Computed values

Si substituting for Al at the Σ3 (112)[1-10] symmetric tilt grain boundary in L12 Al3Sc, solute concentration per unit boundary area: 0.61 nm⁻² by r2SCAN + Landauer transport (remark: this method missed its lab check on pure metals' clean boundaries; may not be converged) => excess specific resistance relative to the clean boundary -0.010 fΩ m², area-normalized resistance 1.77 fΩ m², electron reflection coefficient R (mean) 49.9 %, ballistic Landauer conductance per unit area 0.2817 ×10¹⁵ S/m²
Cl at the Σ9 (114)[1$\bar{1}$0] symmetric tilt grain boundary in bcc Mo, interstitial, 1.19 solute atoms/nm² by r2SCAN + Landauer transport (remark: this method missed its lab check on pure metals' clean boundaries) => excess specific resistance relative to the clean boundary 0.119 fΩ m², area-normalized resistance 1.01 fΩ m², electron reflection coefficient R (mean) 55.4 %, ballistic Landauer conductance per unit area 0.5485 ×10¹⁵ S/m²
Ti substituting for Ru at the Σ3 (111)[1$\bar{1}$0] symmetric tilt grain boundary in CsCl-type RuAl, solute concentration per unit boundary area: 1.62 nm⁻² by r2SCAN + Landauer transport (remark: this method missed its lab check on pure metals' clean boundaries; may not be converged) => excess specific resistance relative to the clean boundary 0.3 fΩ m², area-normalized resistance 1.80 fΩ m², electron reflection coefficient R (mean) 71.4 %, ballistic Landauer conductance per unit area 0.3970 ×10¹⁵ S/m²
S at the Σ9 (114)[1$\bar{1}$0] symmetric tilt grain boundary in fcc Cu, substitutional (Cu replaced), solute loading 3.69 atoms per nm² by LAK + Landauer transport (remark: the same calculation in r2SCAN missed its lab check on pure metals' clean boundaries; a lower structure may exist; may not be converged) => excess specific resistance relative to the clean boundary 0.36 fΩ m², area-normalized resistance 0.483 fΩ m², electron reflection coefficient R (mean) 35.3 %, ballistic Landauer conductance per unit area 0.7311 ×10¹⁵ S/m²
B at the (11$\bar{2}$2)[1$\bar{1}$00] symmetric tilt boundary in hexagonal close-packed Ru, interstitial, 1.06 solute atoms/nm² by PBEsol + Landauer transport (remark: the same calculation in r2SCAN missed its lab check on pure metals' clean boundaries; may not be converged) => excess specific resistance relative to the clean boundary 0.001 fΩ m², area-normalized resistance 0.395 fΩ m², electron reflection coefficient R (mean) 39.8 %, ballistic Landauer conductance per unit area 1.007 ×10¹⁵ S/m²
W at the Σ5 (310)[001] symmetric tilt grain boundary in fcc Rh, substitutional (Rh replaced), solute loading 1.09 atoms per nm² by r2SCAN + Landauer transport (remark: this method missed its lab check on pure metals' clean boundaries; may not be converged) => excess specific resistance relative to the clean boundary 0.030 fΩ m², area-normalized resistance 0.555 fΩ m², electron reflection coefficient R (mean) 56.7 %, ballistic Landauer conductance per unit area 1.023 ×10¹⁵ S/m²
C_i at the (113) twin boundary in TiSi$_2$ (C54), 2.79 solute atoms per square nanometre, a-axis shortest, c-axis longest by r2SCAN + Landauer transport (remark: this method missed its lab check on pure metals' clean boundaries; may not be converged) => excess specific resistance relative to the clean boundary 0.28 fΩ m², area-normalized resistance 1.95 fΩ m², electron reflection coefficient R (mean) 54.0 %, ballistic Landauer conductance per unit area 0.2765 ×10¹⁵ S/m²
B at the Σ9 (114)[1$\bar{1}$0] symmetric tilt grain boundary in bcc W, interstitial, 4.69 solute atoms/nm² by LAK + Landauer transport (remark: the same calculation in r2SCAN missed its lab check on pure metals' clean boundaries; the functionals differ widely on the added resistance; may not be converged) => excess specific resistance relative to the clean boundary 0.21 fΩ m², area-normalized resistance 1.75 fΩ m², electron reflection coefficient R (mean) 57.3 %, ballistic Landauer conductance per unit area 0.3266 ×10¹⁵ S/m²
S at the Σ9 (221)[1$\bar{1}$0] symmetric tilt grain boundary in fcc Ir, substitutional (Ir replaced), solute loading 2.25 atoms per nm² by PBEsol with spin–orbit coupling + Landauer transport (remark: the same calculation in r2SCAN missed its lab check on pure metals' clean boundaries; may not be converged) => excess specific resistance relative to the clean boundary 0.059 fΩ m², area-normalized resistance 0.730 fΩ m², electron reflection coefficient R (mean) 57.8 %, ballistic Landauer conductance per unit area 0.7910 ×10¹⁵ S/m²
Si substituting for Co at the asymmetric 61.9° grain boundary (1 -5 5)/(-7 -1 1) (Σ17) in fluorite CoSi2, lowest-energy configuration found, 7.93 antisites/nm² by LAK + Landauer transport (remark: the same calculation in r2SCAN missed its lab check on pure metals' clean boundaries; includes any change in the boundary's own structure; a lower structure may exist; may depend on the cell's size; may not be converged) => excess specific resistance relative to the clean boundary -0.020 fΩ m²
Cu substituting for Al at the Σ3 (112)[1$\bar{1}$0] symmetric tilt grain boundary in CsCl-type NiAl, solute concentration per unit boundary area: 2.49 nm⁻² by LAK + Landauer transport (remark: the same calculation in r2SCAN missed its lab check on pure metals' clean boundaries; may not be converged) => excess specific resistance relative to the clean boundary 0.046 fΩ m², area-normalized resistance 0.352 fΩ m², electron reflection coefficient R (mean) 26.9 %, ballistic Landauer conductance per unit area 0.7638 ×10¹⁵ S/m²